Within DFT (r2SCAN), a (0001) slab of Sn₃In₃Li₂ (P-3m1) is found to have a work function of 3.56 eV. InN (Pbam) (temperature: 300) was studied in Boltzmann equation in r2SCAN (remark: without scattering by electrons), where its mean lattice thermal conductivity at 300 K by the Boltzmann equation in r2SCAN equals 59.56 W/(m K), its lattice thermal conductivity in its worst direction at 300 K by the Boltzmann equation in r2SCAN equals 48.46 W/(m K) and its ratio of the best direction's lattice thermal conductivity to the worst's at 300 K by the Boltzmann equation in r2SCAN equals 1.55. When InN (P63mc) is measured, the thermal conductivity is 1.2 W/(cm K). DyTaN2 (P63/mmc) was studied in hybrid DFT (HSE06) (remark: 4f levels left out), where its calculated band gap equals 0.00 eV. Ti₂FeMnO₆ (R3) was studied in hybrid DFT (HSE06), where its calculated band gap equals 2.25 eV. Within phonons alone in r2SCAN, at 300 K, Ti₅HfO₆ (P-62m) is found to have a mean free path of electrons at 300 K of 25.4 nm. Within DFT (r2SCAN), AlMo₂Nb (P4₁22) is found to have a net magnetic moment of 0.00 μB per atom. TiThO₄ (I4₁/a) was studied in hybrid DFT (HSE06), where its calculated band gap equals 5.45 eV. A (01-12) slab of alpha-Zr₂N₂S was studied in DFT (r2SCAN), where its surface energy equals 1.17 J/m². BiAg₂Li₄Sb (P-4m2) was studied in r2SCAN+rVV10, where its calculated band gap equals 0.00 eV. Cu₃K₂S₂F (R-3m) was studied in r2SCAN+rVV10, where its volume equals 21.4 Å³ per atom. cation-ordered rock-salt NbLi₃O₄ was studied in hybrid DFT (HSE06), where its calculated band gap equals 5.51 eV. LaSiP₂F (Pca2₁) was studied in DFT (r2SCAN), where its density equals 4.22 g/cm³, its energy above competing phases equals -17 meV/atom and its cohesive energy equals 5.05 eV/atom. Within DFT (r2SCAN), CaVO₅As (P2₁) is found to have a shear modulus of 54 GPa and a Young's modulus of 133 GPa. Within r2SCANh, ScGa7N8 (Cm) is found to have a net magnetic moment of 0.00 μB per atom. Within DFT (r2SCAN), Ag₃CuMg₄Sb₄ (P-43m) is found to have a volume of 22.2 Å³ per atom. Ta₅Bi₃K₈O₂₄ (Pm-3m) was studied in hybrid DFT (HSE06), where its net magnetic moment equals 0.00 μB per atom. rock-salt VC (Fm-3m) was studied in DFT (r2SCAN), where its density equals 5.87 g/cm³, its cohesive energy equals 6.68 eV/atom and its states at Fermi level equals 0.537 per eV per atom. As measured, VC (Fm-3m) has a density of 5.71 g/cm³ (cubic) and a cohesive energy of 6.9 eV per atom (cubic, atomization energy from thermochemical data at 298 K). Cu₆NaKS₄ (C2/m) was studied in r2SCAN+rVV10, where its shear modulus equals 21 GPa and its Young's modulus equals 55 GPa. Within DFT (r2SCAN), a (2-1-16) slab of BiLa₉P₆S₂ (R-3) is found to have a surface energy of 0.64 J/m². Within rev-vdW-DF2, W₂Si₂AsP₅ (P3m1) is found to have a net magnetic moment of 0.00 μB per atom. TaTiSrTl₅Se₈ (P2) was studied in r2SCAN+rVV10, where its change of the mean refractive index with pressure equals 61.44 10⁻³ per GPa, its largest acousto-optic figure of merit for longitudinal sound equals 240.34 10⁻¹⁵ s³/kg and its largest Brillouin figure n⁷p²/ρv equals 3079 10⁻⁹ m² s/kg. Within DFT (r2SCAN), AlSrLiF₆ (P-31c) is found to have a calculated band gap of 8.35 eV. In the lab, it shows an optical gap of 10.4 eV (optical absorption edge). A (1 1 0) slab of Cd₄TlO₄ (I4/m) was studied in DFT (PBEsol), where its work function equals 3.52 eV. W₂O₅ (Pba2) was studied in r2SCAN+U, where its bulk modulus equals 191 GPa. Within PBEsol+U, TiMn₃O₈ (P-1) (remark: without LO-TO splitting) is found to have a highest zone-center phonon frequency of 785 cm⁻¹. Sr2HfO4 (Pbam) was studied in DFT (r2SCAN), where its strongest infrared line equals 223 cm⁻¹, its strength of the strongest infrared line equals 1608 km/mol per formula unit, its strength per volume of all the infrared lines equals 51.43 km/mol per Å³, its share of the strongest infrared line in the strength of all equals 30 % and its highest vibration at Γ, without the longitudinal shift equals 643 cm⁻¹. Within DFT (r2SCAN), lithium-intercalated graphite (LiC₆) is found to have a resistivity at 300 K of 3.3 μΩ cm. In the lab, it shows a resistivity of 10 μΩ cm (along a, 298 K, conductivity, stage 1 intercalated graphite). TcNbS₄ (Pmma) was studied in HSE06+D3, where its volume equals 17.0 Å³ per atom. half-Heusler ScNiBi (F-43m) was studied in DFT (r2SCAN), where its formation energy equals -0.70 eV per atom. FeSbO₄ (I4₁md) was studied in r2SCAN+U, where its lowest optical vibration at Γ equals 125 cm⁻¹. Within hybrid DFT (HSE06), SnBaRb₂Te₄ (I-42m) is found to have a calculated band gap of 1.77 eV. Within r2SCAN+rVV10, a (1 0 0) slab of Be₇Zn₂HgTe₁₀ (P-4m2) is found to have a surface energy of 0.49 J/m².